DFT results

With ωB97M-V/SMD//B3LYP-D4, we obtain for Si–O bond cleavage by H2O in the tin silicate cluster Si(OH)₃-OSn(OH)₃ in aqueous solution (+3 explicit H2O, pure H2O, associative) (remark: this method missed its lab check; includes the metal's uptake of water; the metal may hold too few waters; forms with a further bridge, which can be much lower, were left out) a ΔE_elec of TS1 (Si-O formation) vs. separated reactants of -47.6 kJ/mol, a relative electronic energy of the first intermediate (adduct, separated reactants = 0) of -49.1 kJ/mol, a relative electronic energy of TS2 (H transfer, separated reactants as zero) of -50.4 kJ/mol, an electronic energy of the adduct intermediate IM2 with respect to the separated reactants of -72.5 kJ/mol and an electronic energy of TS3 (Si-O bond cleavage) relative to the separated reactants of -60.0 kJ/mol.